Simulation summary

| compound | space group | case | functional | DMFT gap in the paramagnetic phase [eV] | maximum persistent local magnetic moment along one axis in the paramagnetic state (DMFT) [Bohr magnetons] | largest equal-time local moment ⟨m_z²⟩^(1/2) from dynamical mean-field theory (DMFT) [Bohr magnetons] |
|---|---|---|---|---|---|---|
| K2PdF5 | P4/mmm | double counting: following, kelvin: 600 | PBEsol+DMFT at 600 K, paramagnetic | 0.5 | 0.85 | 1.16 |